DFT results

Crystal	Symmetry	Functional	Result
Pt$_{2}$Pd$_{2}$Fe	Cm	DFT (r2SCAN)	average distance between Pt and its 12 nearest neighbours 2.748 Å; average distance between Pd and its 12 nearest neighbours 2.752 Å
FePtNi2	Pm	DFT (r2SCAN)	average distance between Pt and its 12 nearest neighbours 2.588 Å